DFT results

V (Im-3m) / WC / N(E) within ~0.4 eV of E_F: 1.681 states/eV per atom
Y3Au7Ga4 (P-1), neutral Au vacancy (next to 6 Au, 2 Ga and 4 Y), 28-atom cell / r2SCAN+SOC (remark: doubtful: a label or description may not fit the structure that was computed) / N(E) within ~0.4 eV of E_F: 0.426 states/eV per atom
TiCuAl2 (P1), point defect Cu_Al^× (next to 9 Al and 3 Cu), periodic cell with 36 atoms / HSE12s / N(E) within ~0.4 eV of E_F: 0.539 states/eV per atom
NbW3Mo2 (P4/mmm) / HISS / N(E) within ~0.4 eV of E_F: 0.345 states/eV per atom
Cr3Al4 (I4/mmm), point defect V_Cr^× (8-fold site), periodic cell with 35 atoms / rMS-RPBEl / N(E) within ~0.4 eV of E_F: 0.508 states/eV per atom / spin polarization ratio near the Fermi energy: -14.97 % / M_tot per cell: 8.586 Bohr magnetons / largest on-site spin moment: 2.220 Bohr magnetons
YRh4Ge2 (P42/mnm), point defect Ru_Rh, 1 out of 16 / DFT (PBEsol) / N(E) within ~0.4 eV of E_F: 0.685 states/eV per atom
Mo3Ir (Pm-3n), point defect Cu_Ir, 1 out of 8 / optB88-vdW / N(E) within ~0.4 eV of E_F: 1.024 states/eV per atom
CsCl-type TiRu, point defect Nb_Ru, 1 out of 16 / DFT (PBEsol) / N(E) within ~0.4 eV of E_F: 0.433 states/eV per atom
Pt4LiCu11 (Ama2), two widely spaced dopants / HISS / N(E) within ~0.4 eV of E_F: 0.218 states/eV per atom
MoIr (Pmma) / vdW-DF2 / N(E) within ~0.4 eV of E_F: 0.701 states/eV per atom
VNi3Se4 (P-43m) / BEEF-vdW / N(E) within ~0.4 eV of E_F: 0.864 states/eV per atom
Pt5AgZn4 (P4/mmm), point defect Ag_Pt^× (site 2 of 3), periodic cell with 40 atoms / DFT (PBEsol) / N(E) within ~0.4 eV of E_F: 0.263 states/eV per atom
Pt4Cu3 (I4/mmm), Ir substituting for Pt (site 1 of 2), 1 in 20 / DFT-LDA / N(E) within ~0.4 eV of E_F: 0.950 states/eV per atom
TiNi2Ga (P4/mmm), point defect Ni_Ti^×, periodic cell with 32 atoms / DFT (PBEsol) / N(E) within ~0.4 eV of E_F: 0.748 states/eV per atom
Fe3Ni4Ga (I4/mmm), point defect V_Ga^×, periodic cell with 32 atoms / N12 / N(E) within ~0.4 eV of E_F: 0.933 states/eV per atom / spin polarization ratio near the Fermi energy: -59.37 % / M_tot per cell: 38.84 Bohr magnetons / largest on-site spin moment: 2.596 Bohr magnetons
HfTi3V2Si4Ge2 (Pmm2) / optB86b-vdW / N(E) within ~0.4 eV of E_F: 0.681 states/eV per atom
Ti2IrNiCu2Al2 (P-4m2), point defect Cd_Cu (site 1 of 2), 1 out of 8 / rev-vdW-DF2 / N(E) within ~0.4 eV of E_F: 0.550 states/eV per atom
ScNi4Ga (Cmmm), point defect Ga_Sc^×, periodic cell with 36 atoms / r2SCAN+rVV10 / N(E) within ~0.4 eV of E_F: 0.667 states/eV per atom
GaAlNAs (Cm) / OFR2 / N(E) within ~0.4 eV of E_F: 0.060 states/eV per atom
Mg3Y4Co2 (P2/m) / AM05 / N(E) within ~0.4 eV of E_F: 0.943 states/eV per atom
Au3Cu12Zn11Ag (Fmm2) / r2SCAN+D4+SOC (remark: doubtful) / N(E) within ~0.4 eV of E_F: 0.290 states/eV per atom
RuNbO4 (P-421m), point defect N_O (next to 1 Nb and 2 Ru), 1 out of 16 / r2SCAN+D3(BJ)-ATM / N(E) within ~0.4 eV of E_F: 0.307 states/eV per atom
V2GaC (P63/mmc) / DFT-LDA / N(E) within ~0.4 eV of E_F: 0.581 states/eV per atom
Pt3TeSe3S2 (Cm) / LAK / N(E) within ~0.4 eV of E_F: 0.184 states/eV per atom